rock-salt MgSe | the RPA on two polymorphs | correction by the RPA to the energy above the start: 0.0 meV per atom | energy above the start by the RPA: 0.0 meV per atom
Sc₂Cr₃O₁₂ [P-3] | HSE | calculated band gap: 0.00 eV
NiSb2Te5 [P-3m1] | r2SCAN+rVV10 (remark: the magnetic order is undecided) | net magnetic moment: 0.02 μB per atom
Rb₆Ba₂CaI₁₂ [R-3] | r²SCAN | net magnetic moment: 0.00 μB per atom
K₂CuMn₂(SH)S₃ [Aem2] | r²SCAN | largest atomic moment: 4.01 μB | magnetisation: 0.00 T | lead of parallel spins over the best other order: -153 meV per magnetic atom
Mg₃RuO₅ [Cc] | r²SCAN | net magnetic moment: 0.00 μB per atom
Mg₂TiVN₄ [I-4m2] | GGA-PBEsol | density: 4.57 g/cm³ | energy above competing phases: 81 meV/atom | states at Fermi level: 0.41 per eV per atom
Zn₂Ga₃Ge₅ [P-3m1] | r²SCAN | volume: 20.4 Å³ per atom
LaPaB8 [P42/mnm] | GGA-PBEsol | density: 7.29 g/cm³ | energy above competing phases: 25 meV/atom | states at Fermi level: 0.37 per eV per atom
ordered Ge₀.₆₂₅Si₀.₃₇₅O₂ [Cmmm] | AFQMC on the volume (with the RPA's size correction) | volume by AFQMC: 8.72 Å³ per atom | correction by AFQMC to the volume: 0.0 % | bulk modulus by AFQMC: 264 GPa
Mn₄Ni₃PdCu₈ [P4/mmm] | r²SCAN | largest atomic moment: 3.79 μB | magnetisation: 0.00 T | size of the spin polarisation at Fermi level: 0.00 % | lead of parallel spins over the best other order: -86 meV per magnetic atom
BaScF [I4/mmm] | r²SCAN | formation energy: -1.78 eV per atom
Y₇Zn₂H₁₀ [I4/mmm] | the RPA on a reaction (on r2SCAN's orbitals) | energy to give off H2 by the RPA: 2.28 eV per molecule
Fe₄Si₅O₅(PO₄)(P₂O₇)₅ [P1] | r2SCAN+U | formation energy: -2.46 eV per atom
Co₂PdTe₂ [I4/mmm], double counting: fixed, bands: r2scan, kelvin: 600 | r2SCAN+DMFT at 600 K with a fixed double counting | magnetic ions' share of the states at the poorer edge of the gap by DMFT, taken as 0 if there is no gap or a wide band sets it: 0.00 %
SiSeF8 [F-43m] | r2SCAN+rVV10 | volume: 14.4 Å³ per atom
LiSiBO₄ [Pc] | DD-r2SCANH | calculated band gap: 10.77 eV
HgGaTe₂I [Cm] | r2SCAN+rVV10 | bulk modulus: 22 GPa
LiAlH₄ [P2₁/c] | r²SCAN | calculated band gap: 4.18 eV
Y₂Sc₂ZrP₃ [P2₁/c] | r²SCAN | volume: 20.2 Å³ per atom
KRu4O8 [I4/m], (130) surface | r²SCAN | surface energy: 1.12 J/m²
NbVTe₂ [P2/c] | r2SCAN+rVV10 | bulk modulus: 72 GPa
NbNi₂As₃ [P-3m1] | r2SCAN+rVV10 | volume: 15.1 Å³ per atom
Sn₄As₂Se [I4/mmm] | r2SCAN+rVV10 | net magnetic moment: 0.00 μB per atom